- InPt5As (space group P4/mmm, No. 123), (100) plane strained biaxially by +2%: PBE computed band gap 0.0 eV
- WTaS2Se2 (space group P3m1, No. 156), ε_[11-20] = -0.75%, uniaxial: optB88-vdW computed band gap 0.0 eV
- zuktamrurite (FeP2): PBEsol0 computed band gap 2.3 eV [observed: band gap 0.4 eV (C18)]
- GaScN2 (space group P3m1, No. 156), (11-20) plane strained biaxially by +2%: LAK computed band gap 2.6 eV
- Sn2S3Se (space group P3m1, No. 156), (0001) plane strained biaxially by +2%: LDA computed band gap 0.6 eV
- Au3Si (space group Fm-3m): PBEsol computed band gap 0.0 eV
- Al2NiPt (space group Pmn21, No. 31): PBE computed band gap 0.0 eV
- SbAl2PAs2 (space group Cm): PBE (remark: doubtful: the gap is so narrow that the bands may be crossed or inverted) computed band gap 0.1 eV
- MnBaSb2 (space group I4/mmm, No. 139): vdW-DF-cx (remark: not the ground state) computed band gap 0.0 eV
- TaBSi2 (space group P3m1, No. 156), lattice fixed to that of TaBGe2: rSCAN computed band gap 0.0 eV
- Ta2TiHfSi8 (space group Pm, No. 6): r2SCAN computed band gap 0.0 eV
- InSb3Se3Te3, sheet: LDA computed band gap 0.5 eV
- GaPd3 (space group Pm-3m, No. 221): LAK computed band gap 0.0 eV
- Sn4Ge9Si3 (space group P3m1): PBEsol computed band gap 0.0 eV
- SnMgO2 (space group Imma, No. 74): LAK computed band gap 1.9 eV
- KAsF6 (space group R-3, No. 148): HSE06 computed band gap 7.6 eV